Computed values

ReO3-type scandium fluoride, neutral fluorine vacancy (V_{F}), under fluorine-rich conditions | r2SCAN | energy of formation 6.83 eV
Al4SiO8 in C2/m, Al vacancy, site 4i at 0.46 0 0.28 | r²SCAN with HSE06 band edges | emission linewidth at room temperature for electron capture by the -2 charge state 0.89 eV